DFT results

## Cd2TiO4 in P4322, on the lattice of Zn2TiO4
r2SCAN meta-GGA results
mean nearest-neighbor separation: 1.927 Å
average first-shell bond length around the Cd site: 2.118 Å

## CS2 in Cmce, -2.4% biaxial strain in the (001) plane, other dimensions held
HSE06+D3 results
mean nearest-neighbor separation: 1.542 Å
minimum distance from C to its nearest neighbors: 1.542 Å
maximum distance from C to its first-shell neighbors: 1.542 Å

## rhombohedral Al6Si5 in R-3c, no. 167, uniaxial [0001] strain of +2%, laterally clamped
HSE06 hybrid DFT results
mean nearest-neighbor separation: 2.473 Å
minimum distance from Si to its nearest neighbors: 2.388 Å
maximum distance from Si to its first-shell neighbors: 2.616 Å

## tetragonal In2Ga3As4Sb in I-4m2, no. 119, uniaxial [100] strain of +2%, laterally clamped
r2SCAN meta-GGA results
mean nearest-neighbor separation: 2.560 Å
minimum distance from Ga to its nearest neighbors: 2.501 Å
maximum distance from Ga to its first-shell neighbors: 2.527 Å

## orthorhombic Co2PtNi in Amm2, no. 38, -4.5% biaxial strain in (100), no Poisson relaxation
DFT (PBEsol) results
mean nearest-neighbor separation: 2.390 Å
minimum distance from Ni to its nearest neighbors: 2.383 Å
maximum distance from Ni to its first-shell neighbors: 2.523 Å

## MnAg3 in P4/mmm, +3.6% shear strain between [110] and [001]
DFT (PBEsol) results
mean nearest-neighbor separation: 2.814 Å
minimum distance from Mn to its nearest neighbors: 2.814 Å
maximum distance from Mn to its first-shell neighbors: 2.887 Å

## orthorhombic Rh2Cu7 in Fmmm, no. 69, in the unit cell of Rh2Pt7
DFT (PBEsol) results
mean nearest-neighbor separation: 2.720 Å
mean distance between the copper site and the 12 closest atoms: 2.753 Å

## monoclinic La4Li4SiGe3 in C2, no. 5, in the unit cell of La4Zn4SiGe3
DFT (PBEsol) results
mean nearest-neighbor separation: 2.677 Å
mean distance between the lithium site and the 3 closest atoms: 2.458 Å